{"compound": "SiClI2 on Co/Si-terminated CoSi2(110)", "method": "rev-vdW-DF2", "remark": "some starts fell apart, so it may be short-lived", "shortest Si–Co bond length between adsorbate and surface [Å]": 2.20, "shortest Si(adsorbate)–Si(surface) bond length [Å]": 2.81, "shortest I–Si bond length between adsorbate and surface [Å]": 3.11, "shortest I–Co bond length between adsorbate and surface [Å]": 2.64, "internal Cl-Si bond length of the adsorbate [Å]": 2.08, "max. Si-I bond length (adsorbate) [Å]": 2.72}